Simulation summary

When the IrAl(111) surface (Pm-3m, no. 221) (outer planes as cut: Al/Ir/Al/Ir at depths of 0.0/0.9/1.7/2.6 Å) is calculated with rev-vdW-DF2 (remark: not checked against measurements), the surface energy (at mid-range chemical potentials) is 1.99 J/m², the surface energy (Al-poor limit) is 2.36 J/m² and the surface energy (Al-rich limit) is 1.61 J/m².

We ran ωB97M(2)//PBE0-D3(BJ) on the gas-phase reaction Bi(vinyl)3 → Bi(vinyl)2 + vinyl (remark: not checked against measurements) and found that its bond-breaking enthalpy at 298 K is 241.6 kJ/mol.

We ran r²SCAN+rVV10 on pseudomorphic W on Re(0001) (1 monolayer) and found that its E_vac − EF is 5.50 eV, its shortest distance between the first layer and substrate Re atoms is 2.79 Å, its q_Bader per atom (first layer) is 0.12 e, its unsigned Hirshfeld spin moment per atom in the outermost layer is 0.00 μ_B and its d-band center of the top layer relative to the Fermi level is 0.26 eV.

When a Ga atom (bonded to 4 O; 3.21 Å from the defect) at an O vacancy holding one H (charge +1; as H on metal; the missing O was bonded to 1 Ga and 3 Zn; nearest metals Zn at 1.7 Å, Zn at 1.8 Å, Zn at 2.6 Å, Ga at 3.2 Å and Ga at 3.2 Å) in gallium zinc oxide (amorphous, 1 Ga per 1 Zn) is calculated with DFT (r2SCAN) (remark: such values missed their lab check; a learned potential made the glass; includes a lasting rearrangement of the glass), the ⁷¹Ga NMR quadrupolar coupling parameter C_Q is 19.4 MHz and the EFG asymmetry parameter η is 0.50.

We ran LAK on r²SCAN geometries on an O atom (bonded to 2 In and 2 Zn; 3.53 Å from the defect) at an O vacancy holding two H (charge +2; as one H on metal and a hydroxyl; the missing O was bonded to 1 In and 3 Zn; nearest metals Zn at 2.0 Å, Zn at 2.0 Å, In at 2.1 Å, Zn at 2.4 Å and Zn at 3.6 Å) in amorphous In-Ga-Zn oxide (In:Ga:Zn = 1:1:2) (remark: such values missed their lab check; a learned potential made the glass) and found that its NQCC C_Q for ¹⁷O is -2.33 MHz.

We ran ωB97M-V//ωB97X-D3(BJ) on the reactant complex (RC) for CH3CH2OH + Si(O)(OSiH3)3 → CH2CH2OH + Si(OH)(OSiH3)3 in the gas phase (doublet; second reactant: a molecular model of a non-bridging oxygen, which is an Si-O radical; surface modeled: silica) (remark: not checked against measurements) and found that its H_rel (298 K, separated reactants as zero) is -39.5 kJ/mol.

We ran r²SCAN with half a core hole on an O atom (neighbours Ga at 1.93 Å (which has 6 O), In at 2.16 Å (5 O), In at 2.19 Å (5 O)) in InGaZnO4 with an amorphous structure (no defects, quench #4, broadening = 1 eV, energy calibrated to expt. ZnO peak) (remark: not checked against measurements; a learned potential made the glass) and found that its σ_peak (O K-edge absorption, 1st of 3 peaks) is 0.72 Mb, its O K-edge XANES peak height (absolute cross section, 2nd of 3 peaks) is 1.00 Mb and its σ_abs at the 3rd of 3 O K-edge peaks is 1.12 Mb.

When the gas-phase dissociative ionization e⁻ + GaMe(NMe2) → Ga(NMe2)⁺ + CH3 + 2 e⁻ is calculated with r²SCAN-D4//ωB97X-D3(BJ) (remark: not checked against measurements), the reaction threshold energy from thermochemistry at 0 K is 8.43 eV.

When the exchange reaction TiF4(g) + Al(CH3)3(g) → Ti(CH3)F3(g) + Al(CH3)2F(g) is calculated with PW6B95-D3(BJ)//ωB97X-D3(BJ) (remark: not checked against measurements), the TS enthalpy at 298 K relative to separated reactants (singlet pathway, step 2 of 2) is -48.5 kJ/mol.

When the reaction Si(nBu)(OH)3 → C4H11O3Si* + H* (by O-H scission; Si(nBu)(OH)3 = butyltrihydroxysilane) on bare Mo(110) (1.12 nm² cell) is calculated with optB88-vdW//r²SCAN+rVV10 (remark: not checked against measurements), the reaction energy from the separated reactants to the adsorbed products, with the surface annealed is -3.26 eV.

We ran HSE06 on r²SCAN geometries on an In atom (bonded to 7 O; 3.51 Å from the defect) at an O vacancy holding two H (charge 0; as two H on metals; the missing O was bonded to 4 In; nearest metals In at 2.1 Å, In at 2.4 Å, In at 2.7 Å, In at 2.8 Å and In at 3.5 Å) in In2O3 with an amorphous structure (remark: such values missed their lab check, which had only other elements; a learned potential made the glass; includes a lasting rearrangement of the glass) and found that its ¹¹⁵In C_Q is -55 MHz.

We ran hybrid DFT (HSE06) on the arsenic-aluminum pair (As_Si–Al_Si) in α-quartz silicon dioxide (P3221, no. 154) (charge +1, spin 1/2, about C1 symmetry, nucleus: Si with 4 O at 1.59 to 1.68 Å, 1.68 Å from the atom with the most spin) (remark: HSE06, which gave the structure, may spread the hole too far) and found that its N↑ − N↓ in the atom's Voronoi cell is -0.011 electrons, its atomic s spin population ρs (PAW sphere) is -0.003 electrons, its p-orbital spin population in the atom's PAW sphere is -0.009 electrons and its integrated d spin density inside the atomic PAW sphere is -0.002 electrons.

When the reaction of H2SO4 with In(OH)2(H2O)–PH2 (model compound for InP) that cleaves the In–P linkage in aqueous solution (etchant conc. 1 M, its parts pre-associated, 3 added explicit waters, alternate to the lowest path located, metal takes up the entering group first) is calculated with PBE0-D3(BJ)/SMD//B3LYP-D4 (remark: this method missed its lab check; the metal has fewer neighbors than in many solids, so may react far more easily than its film; the metal may hold too few waters; ωB97M-V's barriers on metals are below measured ones), the free energy of activation ΔG_act (25 °C, max. rise from reactants or any prior minimum) is 79.9 kJ/mol.

When an O atom (bonded to 3 Ga; 3.52 Å from the defect) at interstitial H (charge -1; as a hydroxyl; nearest metals Ga at 2.3 Å, Zn at 2.8 Å, Ga at 3.0 Å, Ga at 3.1 Å and Ga at 3.1 Å) in gallium zinc oxide (amorphous, 5 Ga per 1 Zn) is calculated with DFT (r2SCAN) (remark: not checked against measurements; a learned potential made the glass; metals trap two of the electrons, and in HSE06 such forms are almost never as stable as charge +1; without the cell's charged background, about 0.2 eV higher per unit of positive charge; with the core hole its sign may differ), the O 1s XPS binding energy shift (initial-state approximation) referenced to the mean of all O sites in the defect-free film is 0.53 eV and the O 1s binding energy shift without final-state effects, relative to the same atom in the absence of the defect is -0.35 eV.

We ran B2GP-PLYP-D3(BJ)//ωB97X-D3(BJ) on the gas-phase dissociative ionization e⁻ + Cu(nacnac)(NH3) → Cu(nacnac) + NH3⁺ + 2 e⁻ (nacnac: N,N'-dimethyl-2,4-pentanediiminato) (remark: not checked against measurements) and found that its reaction threshold energy from thermochemistry at 0 K is 10.77 eV.

We ran RPBE//r²SCAN+rVV10 on AlN(10-10), with one NH2 on each top Al and one H on each top N, after adsorbing 8.6 HF per nm² (0.93 nm^2 surface supercell) (remark: a rebuilt layer, which a real surface needn't reach) and found that its shift of the vacuum level from the unmodified surface, relative to the potential deep in the slab is -0.19 eV.

We ran ωB97M-V//ωB97X-D3(BJ) on dissociative electron attachment to gas-phase RuCl yielding Cl⁻ and Ru (remark: not checked against measurements; includes a large, rough spin-orbit shift; an atom's spin-orbit lowering may be too small) and found that its reaction threshold energy from thermochemistry at 0 K is 0.36 eV.

We ran PBEsol on HSE06 geometries on the hydrogen-vacancy pair (H_i–Va_Si) in zinc-blende Si0.5Ge0.5 (F-43m, no. 216) (an ordered alloy, charge -1, spin 1, about C3v symmetry, nucleus: Si with 4 Ge at 2.40 Å, 6.14 Å from the atom with the most spin, mean of 3 alike) (remark: the isotropic part lacks core polarization) and found that its ²⁹Si Fermi contact term is -4.65 MHz and its anisotropic HF interaction constant b for ²⁹Si (defined by A∥ = a + 2b) is -0.61 MHz.

We ran B2GP-PLYP-D3(BJ)//ωB97X-D3(BJ) on the gas-phase dissociative ionization e⁻ + NiPr → (CH3)2CN + H⁺ + 2 e⁻ (parent molecule: isopropylnitrene) (remark: not checked against measurements) and found that its reaction threshold energy from thermochemistry at 0 K is 14.69 eV.

We ran r²SCAN-D4//ωB97X-D3(BJ) on the pre-reaction complex of the gas-phase silylation AlH(CH3)2 + SiH2Cl2 → Al(SiHCl2)(CH3)2 + H2 (singlet spin state) (remark: not checked against measurements) and found that its H_rel (298 K, separated reactants as zero) is -33.1 kJ/mol.

We ran r²SCAN on HSE06 geometries on a vacant oxygen site (Va_O) in zircon (ZrSiO4) (charge -1, spin 1/2, about Cs symmetry, nucleus: Zr with 7 O at 2.21 to 2.37 Å, with the most spin) (remark: not checked against measurements) and found that its ⁹¹Zr nuclear quadrupole coupling constant (NQCC) is 37.6 MHz.

When tetrakis(dimethylamido)hafnium adsorbed on a full inhibitor layer of aniline (bound by aniline + OH* → C6H6N* + H2O; 2.3 per nm²), less one molecule per cell, on hydroxylated (-111) surface of monoclinic ZrO2, with 4.5 bridging OH groups per nm² (simulation cell cross-section 1.33 nm²) is calculated with HSE06-D3(BJ)//r²SCAN+rVV10 (remark: not checked against measurements), the molecular E_ads, negative for exothermic adsorption is -1.36 eV.

We ran BEEF-vdW on rev-vdW-DF2 geometries on an ordered monolayer of the amine C4H11N (R-NH2 → RNH2*, R = butyl) on (110) face of bare tungsten (areal density 4.72 nm⁻², 1-molecule supercell) (remark: not checked against measurements) and found that its reaction energy per molecule relative to the uncoated surface and gas-phase molecules (negative = favorable) is -1.02 eV and its bare-substrate work function is 5.07 eV.

When Pd13Tl9 (P-3m1, no. 164) (geometry optimized at the r²SCAN level) is calculated with r²SCAN+SOC + Boltzmann transport with a constant mean free path (remark: not checked against measurements), the transverse ordinary magnetoresistance Δρ/ρ0 (three-axis mean, B × mean free path = 100 T·nm) is 6.0 %, the transverse ordinary magnetoresistance Δρ/ρ0 (three-axis mean, B × mean free path = 1000 T·nm) is 91 %, the longitudinal orbital magnetoresistance Δρ/ρ at Bℓ = 100 T nm, averaged over three axes is 3.1 % and the longitudinal orbital magnetoresistance Δρ/ρ at Bℓ = 1000 T nm, averaged over three axes is 35 %.

We ran scalar-relativistic LDA on an isolated pair of neutral Na and Bi atoms (lowest electronic state found, relative to the separate atoms) (remark: not checked against measurements; lacks spin-orbit coupling, which matters here) and found that its E_int at R = 1.5 Å is 15.41 eV, its E_int at R = 1.6 Å is 10.70 eV, its E_int at R = 1.8 Å is 5.008 eV, its E_int at R = 2 Å is 1.989 eV, its E_int at R = 2.2 Å is 0.124 eV and its E_int at R = 2.4 Å is -0.873 eV.

We ran RPBE on r²SCAN+rVV10 geometries on one Ag atom on free-standing graphene with a divacancy whose 4 rim atoms are replaced by N (remark: not checked against measurements; leaving the opening costs more) and found that its energy barrier for passing through the monolayer from the landing site is 0.31 eV.

When a substitutional iron impurity at the silicon site (Fe_Si) in β-trisilicon tetranitride (P63/m, no. 176) (q = -1, S = 5/2, without phonon–carrier scattering, n_def = 1×10²⁰ cm⁻³) is calculated with r²SCAN + T-matrix and Boltzmann transport (remark: this method missed its lab check on dopants that give free carriers; the defect's scattering is probably a little low; leaves out scattering by the defect's spin or reorientation; this method makes the pure crystal's conductivity far too high), the mean phonon relaxation rate due to defect scattering at 2 THz is 0.72 ns⁻¹, the mean phonon relaxation rate due to defect scattering at 3 THz is 11 ns⁻¹, the mean phonon relaxation rate due to defect scattering at 4 THz is 30 ns⁻¹, the mean phonon relaxation rate due to defect scattering at 6 THz is 200 ns⁻¹, the mean phonon relaxation rate due to defect scattering at 8 THz is 150 ns⁻¹ and the mean phonon relaxation rate due to defect scattering at 12 THz is 120 ns⁻¹.

When the gas-phase dissociative ionization e⁻ + MoH3 → MoH2 + H⁺ + 2 e⁻ is calculated with PBE0-D3(BJ)//ωB97X-D3(BJ) (remark: not checked against measurements), the reaction threshold energy from thermochemistry at 0 K is 15.97 eV.

We ran ωB97X-D3(BJ) on the reactant complex (RC) for the ligand-exchange reaction ZrF4 + SiH3N(CH3)2 → Zr(N(CH3)2)F3 + SiH3F in the gas phase (singlet spin state) and found that its Zr–F distance (bond broken in the reaction) is 1.93 Å, its Mayer bond index of the Zr-F bond that the reaction cleaves is 0.83, its Si–N distance (bond broken in the reaction) is 1.78 Å, its Mayer bond index of the Si-N bond that the reaction cleaves is 0.86, its d(Zr–N) for the bond formed by the reaction is 2.43 Å and its MBO of the Zr–N bond that forms in the reaction is 0.30.

We ran detailed balance with unit sticking on r²SCAN+rVV10//rev-vdW-DF2 on surface-bound AlH2(CH3) on aluminum-terminated RuAl(100) (remark: the same calculation in rev-vdW-DF2 missed its lab check on binding energies) and found that its log10 k_des(200 °C) in s⁻¹ is -9.6, its log10 k_des(300 °C) in s⁻¹ is -4.8 and its log10 k_des(400 °C) in s⁻¹ is -1.5.

We ran r²SCAN+rVV10 on the ligand transfer O* + COF2 → O-COF* + F*, which hands F to a top Mo atom (originally bonded to 6 O) on pristine α-MoO3(010) (1.29 nm^2 surface supercell) (remark: not checked against measurements; the slab may be too thin) and found that its activation energy Ea, referenced to the adsorbed state is 1.50 eV, its energy of the transition state relative to the isolated reactants is 1.19 eV, its reverse reaction barrier is 1.08 eV and its overall activation barrier (maximum energy increase from any state to a subsequent one) is 1.50 eV.

When an isolated pair of neutral Si and S atoms (lowest electronic state found, classical scattering by the repulsive part of the potential, by centre-of-mass energy) is calculated with scalar-relativistic Hartree-Fock (remark: not checked against measurements), the transport cross section at 100 eV is 3.05 Å², the transport cross section at 300 eV is 1.61 Å², the transport cross section at 1000 eV is 0.728 Å² and the transport cross section at 3000 eV is 0.298 Å².